Computed values

| compound | symmetry | case | method | result |
|---|---|---|---|---|
| KHo2CuSe4 | Cmcm | at 600 K | r2SCAN+rVV10 | lattice thermal conductivity (a) 1.6 W/(m K); lattice thermal conductivity (b) 0.82 W/(m K); lattice thermal conductivity (c) 0.91 W/(m K) |
| Mg2SiSe4 | Pnma | at 300 K | DFT (r2SCAN) | lattice thermal conductivity 2.8 W/(m K); isotopically pure lattice thermal conductivity 2.9 W/(m K); lattice thermal conductivity in 100 nm grains 2.0 W/(m K); lattice thermal diffusivity 1.7 mm²/s; isochoric heat capacity 1.62 MJ/(m³ K); heat capacity weighted anharmonic linewidth percent of frequency 2.1 |
| Ag$_{3}$VSe$_{2}$S$_{2}$ | #35 | absolute temperature 300 K | r2SCAN+rVV10 | lattice thermal conductivity (a) 1.0 W/(m K); lattice thermal conductivity (b) 1.1 W/(m K); lattice thermal conductivity (c) 1.1 W/(m K) |
| Na$_{3}$SbO$_{4}$ | #13 | absolute temperature 600 K | DFT (r2SCAN) | lattice thermal conductivity 1.8 W/(m K); isotopically pure lattice thermal conductivity 1.8 W/(m K); lattice thermal conductivity in 100 nm grains 1.6 W/(m K); lattice thermal diffusivity 0.56 mm²/s; isochoric heat capacity 3.21 MJ/(m³ K); heat capacity weighted anharmonic linewidth percent of frequency 7.6 |
| CaBi2O4 | C2/m | at 600 K | r2SCAN+rVV10 | lattice thermal conductivity (a) 1.5 W/(m K); lattice thermal conductivity (b) 3.2 W/(m K); lattice thermal conductivity (c) 1.8 W/(m K) |
| erbium gold antimonide Er$_{3}$Au$_{3}$Sb$_{4}$ | #220 | absolute temperature 600 K | DFT (r2SCAN) | lattice thermal conductivity 0.63 W/(m K); isotopically pure lattice thermal conductivity 0.65 W/(m K); lattice thermal conductivity in 100 nm grains 0.51 W/(m K); lattice thermal diffusivity 0.37 mm²/s; isochoric heat capacity 1.73 MJ/(m³ K); heat capacity weighted anharmonic linewidth percent of frequency 3.8 |
| magnesium manganese nitride Mg$_{3}$MnN$_{4}$ | #31 | absolute temperature 600 K | DFT (r2SCAN) | lattice thermal conductivity 10 W/(m K); isotopically pure lattice thermal conductivity 10 W/(m K); lattice thermal conductivity in 100 nm grains 7.4 W/(m K); lattice thermal diffusivity 3.3 mm²/s; isochoric heat capacity 3.15 MJ/(m³ K); heat capacity weighted anharmonic linewidth percent of frequency 2.4 |
| Mn$_{2}$NbO$_{3}$(PO$_{4}$) | #8 | absolute temperature 300 K | r2SCAN+U | lattice thermal conductivity 2.5 W/(m K); isotopically pure lattice thermal conductivity 2.5 W/(m K); lattice thermal conductivity in 100 nm grains 2.0 W/(m K); lattice thermal diffusivity 1.1 mm²/s; isochoric heat capacity 2.33 MJ/(m³ K); heat capacity weighted anharmonic linewidth percent of frequency 3.8 |